Compound; Space group; Method; Result
Ca2Rh3Bi4; Fmmm; r2SCAN; "Rh–Bi nearest-neighbor distance 2.70 angstrom; shortest Ca–Ca distance 3.30 angstrom"
CoCs3N6O12; Fm-3, #202; r2SCAN+U; "ηQ(O) 0.62; unsigned quadrupole coupling constant (QCC) of O 12.8 MHz; position of the highest-frequency peak in the oxygen NQR spectrum 3.62 MHz"